{"formula": "C1 Ge1 Si1 Sn1(11-20)", "sg": "P3m1, #156", "case": "3.7-Å-thick slab", "xc": "GGA-PBEsol", "surface formation energy [J m⁻²]": 0.84}
{"formula": "wurtzite CdS(10-10)", "case": "10.9-Å-thick slab", "xc": "r²SCAN", "remark": "doubtful: it includes the strain energy of another functional's geometry", "surface formation energy [J m⁻²]": 0.41}
{"formula": "monoclinic Ga2O3(100)", "case": "6.0-Å-thick slab", "xc": "PW91", "remark": "doubtful: it includes the strain energy of another functional's geometry", "surface formation energy [J m⁻²]": 0.49}
{"formula": "As1 Ga1 In1 N1(11-20)", "sg": "R3m, #160", "case": "7.4-Å-thick slab", "xc": "LDA", "remark": "doubtful: it includes the strain energy of another functional's geometry", "surface formation energy [J m⁻²]": 0.22}
{"formula": "Ta2O5 (tantalum oxide)", "sg": "Cmmm, #65", "case": "(010) facet, 13.0-Å-thick slab", "xc": "GGA-PBEsol", "surface formation energy [J m⁻²]": 0.74}
{"formula": "Ge1 Si3 W2(010)", "sg": "Amm2, #38", "case": "4.6-Å-thick slab", "xc": "GGA-PBEsol", "surface formation energy [J m⁻²]": 2.29}
{"formula": "Na6ZnSn2", "sg": "C2/m", "case": "(010) surface, 8.1 Å film", "xc": "LDA", "remark": "doubtful: it includes the strain energy of another functional's geometry", "surface formation energy [J m⁻²]": 0.47}
{"formula": "SnGe", "sg": "Fmmm", "case": "(100) surface, 8.2 Å film", "xc": "MS2", "remark": "doubtful: it includes the strain energy of another functional's geometry", "surface formation energy [J m⁻²]": 0.64}
{"formula": "intermetallic Fe2CoNi(110)", "sg": "P4/mmm, #123", "case": "4.1-Å-thick slab", "xc": "GGA-PBEsol", "remark": "doubtful: the cells may differ in a second way, such as a distortion that only some of them made, so their differences needn't come from the stated change", "surface formation energy [J m⁻²]": 2.26}
{"formula": "beta-AlGaO3(100)", "case": "17.7-Å-thick slab", "xc": "GGA-PBEsol", "surface formation energy [J m⁻²]": 0.56}
{"formula": "Cu2HfP2 (copper hafnium phosphide)", "sg": "P-3m1, #164", "case": "(0001) facet, 18.2-Å-thick slab", "xc": "LDA", "remark": "doubtful: it includes the strain energy of another functional's geometry", "surface formation energy [J m⁻²]": 0.83}
{"formula": "C2 Ge1 Si1(110)", "sg": "P4/mmm, #123", "case": "8.5-Å-thick slab", "xc": "MACE-MPA-0 (machine-learned potential)", "surface formation energy [J m⁻²]": 0.51}